{"compound": "Sc6Al2O", "space_group": "Fm-3m", "method": "DFT (r2SCAN)", "heat of formation [eV atom⁻¹]": -0.96}
{"compound": "Li2CdGeSe2S2", "space_group": "Pmn21", "method": "HSE06+D3", "heat of formation [eV atom⁻¹]": -0.94}
{"compound": "Sc₃Te₄", "space_group": "Cmmm", "method": "r2SCAN+rVV10", "heat of formation [eV atom⁻¹]": -1.44}
{"compound": "Sn₅O₆", "space_group": "P2₁/c", "method": "DFT (r2SCAN)", "heat of formation [eV atom⁻¹]": -1.49}
{"compound": "WRe3Fe4P4", "space_group": "Pmc21", "method": "DFT (r2SCAN)", "heat of formation [eV atom⁻¹]": -0.27}
{"compound": "Pd₈Zn₇BaF₄₈", "space_group": "R3̄", "method": "r2SCAN0", "heat of formation [eV atom⁻¹]": -2.02}
{"compound": "Ni₂ZrTm₂", "space_group": "C2/m", "method": "DFT (r2SCAN)", "heat of formation [eV atom⁻¹]": -0.36}
{"compound": "Mg₂Pt₂SnO₁₀H₄", "space_group": "R3̄", "method": "DFT (r2SCAN)", "heat of formation [eV atom⁻¹]": -1.41}